First-principles data

- N substituting for O near the a-HfO2/a-InGaZn4O7 interface, 0.8 Å into the amorphous InGaZn4O7 from interface 2, at a site bonded to 1 Hf + 1 In + 2 Zn: DFT (r2SCAN) (remark: one site in one model; a metastable level in HSE06; the glass itself may hold the carrier; the same calculation in HSE06 missed its lab check) (0/-1) charge transition level above the a-InGaZn4O7 VBM 0.79 eV